{"compound": "In3Al2P3As2", "space_group": "Imm2", "system": "+1% biaxial strain in the (001) plane", "method": "HSE06", "a-axis lattice constant [Å]": 4.139, "unit-cell edge length b [Å]": 4.149, "cell length c [Å]": 28.78, "theoretical density [g/cm3]": 4.308, "average nearest-neighbour interatomic distance [Å]": 2.499, "min. P–1NN distance [Å]": 2.418}